First-principles data

At the DD-RSH-CAM level, a hydrogen interstitial in NdPS (Pnma, orthorhombic) (remark: 4f levels left out) shows a transition level above valence band (+1/0) of 0.76 eV and a transition level below conduction band (+1/0) of 0.02 eV.

According to HSE, a chlorine dopant on an oxygen site in CdSO₄·H₂O (P2₁/c, monoclinic) (site 4e at 0.28 0.1 0.23) has a transition level above valence band (+1/-1) of 3.88 eV and a transition level below conduction band (+1/-1) of 1.75 eV.

At the HSE level, a nitrogen dopant on a selenium site in YAgSe₂ (P2₁2₁2₁, orthorhombic) (site 4a at 0.23 0.99 0.53) shows a transition level above valence band (0/-1) of 0.03 eV and a transition level below conduction band (0/-1) of 2.03 eV.

According to HSE, O vacancy in Sr3Ge2B6O16 (P-1) (site 2i at 0.33 0.93 0.2) (remark: further charges may be stable) has a transition level above valence band (+2/0) of 3.83 eV and a transition level below conduction band (+2/0) of 2.78 eV.